Computed values

HSE06 on r²SCAN geometries gives an H atom (neighbours Zn at 1.76 Å (which has 5 O); nearest O at 2.26 and 2.46 Å) with the most spin in its sphere at interstitial H (charge 0; as H on metal; nearest metals Zn at 1.8 Å, Ga at 2.6 Å, Ga at 2.7 Å, Ga at 2.9 Å and Zn at 3.1 Å) in amorphous In-Ga-Zn oxide (In:Ga:Zn = 2:3:1) (remark: a learned potential made the glass; this form is never the stable one in HSE06) a net s spin on the atom (in its PAW sphere) of 0.289 electrons. binary-encounter-Bethe (BEB) theory on Hartree-Fock orbitals with an ωB97M-V threshold predicts that gaseous MoCl5(SMe2) (name: pentachloro(dimethyl sulfide)molybdenum) (remark: not checked against measurements; its ionization threshold is unsure; Hartree-Fock's electronic state may differ from DFT's) has an electron-impact ionization rate coefficient (Maxwellian electrons, kT = 2 eV) of 5.8e-16 m³/s, an electron-impact ionization rate coefficient (Maxwellian electrons, kT = 3 eV) of 5e-15 m³/s, an electron-impact ionization rate coefficient (Maxwellian electrons, kT = 5 eV) of 3.5e-14 m³/s and an electron-impact ionization rate coefficient (Maxwellian electrons, kT = 10 eV) of 1.9e-13 m³/s. RPBE on rescaled rev-vdW-DF2 geometries gives Ru(10-11) with one Ru atom 0.3 Å below the surface replaced by B (remark: the same calculation in rev-vdW-DF2 missed its lab check on pure metals) a substitution energy (B taken from gaseous BH3 minus 3/2 H2, Ru returned to solid Ru) of -0.45 eV and a segregation energy (from the like site 4.4 Å deep, negative if this site is favored) of -1.48 eV. optB88-vdW//r²SCAN+rVV10 gives an inhibitor layer of (dimethylamino)trimethylsilane (bound by SiMe3(NMe2) + H* → SiC3H9* + C2H7N) on a-Al$_{2}$O$_{3}$ with a surface OH coverage of 7.2 per nm² (supercell area of 1.11 nm²) (remark: r2SCAN+rVV10 missed its lab check on layers' densities and losses; one patch of a glass that a learned potential made; the slab has a lower form) a saturation coverage (until sites run out or further molecules gain over 0.5 eV less than the first) of 2.7 molecules per nm². r2SCAN predicts that H trapped at a vacancy of Al in IrAl (Pm-3m) (H next to 2 Ir) (remark: the real crystal is probably full of vacancies, unlike this ideal one) has a vibrational energy ħω of H in the fixed host (lowest of three modes) of 45 meV, a vibrational energy ħω of H in the fixed host (middle of three modes) of 154 meV and a vibrational energy ħω of H in the fixed host (highest of three modes) of 158 meV. PBEsol gives the Σ51 (117)[1-10] symmetric tilt grain boundary in rock-salt TiC (remark: not checked against measurements) a work of separation of 2.76 J/m². harmonic transition-state theory on RPBE//rev-vdW-DF2 predicts that MoOCl$_{4}$* → MoOCl$_{3}$* + Cl* on Mo(110) precovered with 8.0 Cl/nm² (A = 1.12 nm²) (remark: the layer rearranges into a higher form than its reference, and a lower one may exist; an adsorbed state may be short-lived; only an estimate, as no saddle converged; may be too fast, as any rise to the separated fragments isn't counted; the reactant is unbound in this method, so this means little) has a log10 of the forward rate constant in s⁻¹ (200 °C) of 13.0, a log10 of the forward rate constant in s⁻¹ (300 °C) of 13.1 and a log10 of the forward rate constant in s⁻¹ (400 °C) of 13.1. PBEsol predicts that S atom adsorption on the (111) surface of copper (Fm-3m, no. 225) (stepped (332) slab, no reconstruction, step type: B (close-packed, triangular microfacet), terrace width: 11.7 Å, coverage: 1 S per 7.6 Å of step, site: step, Cu coordination: 1 edge + 1 terrace + 2 foot) has a height above the unrelaxed step edge of -0.25 Å, an offset from the unrelaxed step edge towards the lower terrace of 1.90 Å and a shortest S-Cu distance of 2.15 Å. B2GP-PLYP-D3(BJ)//ωB97X-D3(BJ) predicts that the O⁻ + IrOBr⁺ ion-pair channel of gas-phase IrO$_{2}$Br under electron impact (remark: not checked against measurements; spin-contaminated) has a thermochemical threshold energy at 0 K of 13.76 eV. DLPNO-CCSD(T)/CBS//B3LYP-D4 plus ωB97M-V/SMD solvation gives acid hydrolysis of the Si–N bond of Si(OH)$_{2}$-NH in the Si(OH)$_{2}$NH(SiH$_{2}$NH) ring (silicon nitride cluster model) with H$_{3}$O⁺ in aqueous solution (associative pathway, 3 additional explicit waters, etchant concentration 1 mol/L) (remark: this method missed its lab check; the change with temperature is unreliable; ωB97M-V's Si-N barriers are far below those from measured etch rates) a log10 of the Eyring rate per bond in s⁻¹ (80 °C, 1 mol/L of etchant) of 10.5 and a log10 of the Eyring rate per bond in s⁻¹ (160 °C, 1 mol/L of etchant) of 9.4. ωB97M-V//ωB97X-D3(BJ) gives the gas-phase dissociation AlH3(SMe2)⁺ → AlH3⁺ + Me2S (remark: not checked against measurements) a dissociation energy at 0 K of 2.41 eV. PBEsol on HSE06 geometries predicts that Sn on a lattice site paired with a F interstitial defect in diamond cubic silicon (charge 0, spin 1/2, about Cs symmetry, nucleus: F with 1 Si at 1.66 Å and 1 Sn at 2.20 Å, part of the defect, 2.2 Å from the atom with the most spin) (remark: this charge is never the stable one; probably depends on the cell's size) has a net spin on the atom (in its Voronoi cell) of 0.018 electrons. r²SCAN+rVV10 gives a-HfO$_{2}$, initial OH density 6.7 nm⁻², OH → F exchange 1.7 nm⁻² (cell area 1.20 nm²) (remark: from a provisional projection; one patch of a glass that a learned potential made) a mean ICOHP of the intact back bonds to O before the modification (surface Hf bonded to 1 F of the added atoms) of -4.28 eV and a mean ICOHP of the intact back bonds to O after the modification (surface Hf bonded to 1 F of the added atoms) of -4.31 eV. ωB97M-V//ωB97X-D3(BJ) gives the CH$_{2}$Cl⁻ + I dissociation channel of electron attachment to an isolated CH$_{2}$ClI molecule (remark: not checked against measurements) a thermochemical threshold energy at 0 K of 1.36 eV. rev-vdW-DF2 predicts that the reaction CH3CH2CH2CH2* → CH3CH2CH2CH* + H* on Al-terminated Al3Ti(110) has a C-H distance in the transition state (breaking bond) of 1.70 Å, a magnitude of the transition state's imaginary frequency (rigid slab) of 790 cm-1, a net Bader charge on the adsorbate in the transition state of -1.72 e and a zero-point correction to the forward barrier of -0.18 eV. r²SCAN+rVV10 gives a shorted capacitor of tetragonal (P4mm) BaTiO3 (001) between RuO2-ended SrRuO3(001) electrodes (17 cation planes thick, ending in BaO, cubic perovskite SrRuO3 strained to fit the film, abrupt single-domain model, with Ca in place of all the outermost cations at its top interface, polarized toward the top interface, planes counted from the interface that the polarization points away from) (remark: not checked against measurements) a mean cation Bader charge in cation plane 7 of 1.56 e, a mean cation Bader charge in cation plane 8 of 2.30 e, a mean cation Bader charge in cation plane 9 of 1.56 e, a mean cation Bader charge in cation plane 10 of 2.30 e, a mean cation Bader charge in cation plane 11 of 1.56 e and a mean cation Bader charge in cation plane 12 of 2.30 e. r2SCAN gives a free-standing 0.79 nm diameter [100] nanowire of Ta (Im-3m) (9 atoms per repeat) (remark: magnetic here, unlike the bulk, perhaps spuriously; functionals differ widely on its moments; its moments gain little, and may vanish with more k-points) a largest atomic magnetic moment of 0.17 μB, a lowest atomic magnetic moment (negative if opposed to the largest) of -0.01 μB and a net sum of the atomic magnetic moments (per 9-atom cell) of 0.49 μB. HSE06 gives polar orthorhombic (Pca21) ZrO2 with uncompensated vacancies on 4.69% of the O sites (stress-free, Zr32O61 cell, single domain, axis 1 the long one and 3 along the polarization as counted from fluorite) (remark: not checked against measurements) an elastic constant C11 of 351 GPa, an elastic constant C22 of 378 GPa, an elastic constant C33 of 346 GPa, an elastic constant C23 of 119 GPa, an elastic constant C13 of 101 GPa and an elastic constant C12 of 138 GPa. r²SCAN with spin–orbit coupling + Boltzmann transport with a constant mean free path predicts that KNb4O6 (P4/mmm) (r2SCAN structure) (remark: the same calculation in r2SCAN missed its lab check) has an apparent carrier density from the size of the mean Hall coefficient at 295 K of 3.30 ×10²² cm⁻³ and a Hall mobility at 295 K per nm of mean free path of 0.940 cm²/(V s). r²SCAN+rVV10 gives NaCl-type GaN with 25% Zn and 25% Ti substitution on the cation sublattice (zero stress, one Ga$_{24}$Zn$_{12}$Ti$_{12}$N$_{48}$ special quasirandom structure (SQS)) (remark: the same calculation in HSE06 missed its lab check) a calculated band gap (counting any defect levels) of 1.12 eV. PBEsol on HSE06 geometries gives a Tc substitutional on Ga in IGZO (P2/m, no. 10) (Ga and Zn ordered in rows, charge +3, spin 1/2, about Cs symmetry, nucleus: Ga with 5 O at 1.84 to 2.09 Å, 3.44 Å from the atom with the most spin, mean of 2 alike) (remark: the isotropic part lacks core polarization) an isotropic ⁶⁹Ga hyperfine coupling a of 12.0 MHz and an axial ⁶⁹Ga hyperfine coupling b (A∥ = a + 2b) of 0.64 MHz. r2SCAN predicts that tetragonal (P42/nmc) HfO2 with uncompensated vacancies on 1.56% of the O sites (clamped to the polar phase's (001) plane at -2% biaxial strain, in its own lowest orientation, Hf32O63 cell) (remark: not checked against measurements) has a mean optical permittivity of 4.89. rev-vdW-DF2//r²SCAN+rVV10 gives the reaction O-H* + HfCp(OMe)3 → O-Hf(OMe)3* + CpH (HfCp(OMe)3 = (cyclopentadienyl)trimethoxohafnium) on native cobalt oxide, modelled as wurtzite CoO(0001) with 5.7 bridging OH/nm² (supercell area of 1.40 nm²) (remark: r2SCAN+rVV10 missed its lab check on barriers; includes a rearrangement of the surface; other bonds change too; this method nearly closes the oxide's gap) an activation barrier (from the adsorbed state) of 0.76 eV. HSE06-D3//r²SCAN+rVV10 gives AlCl₃ on β-Si₃N₄(0001) with 6.0 Cl and 6.0 NH per nm² (molecular adsorbate, areal density 0.67 nm⁻²) (remark: not checked against measurements; counts from the monomer, though the vapour can be largely dimers) an adsorption energy (negative if bound) of -0.61 eV.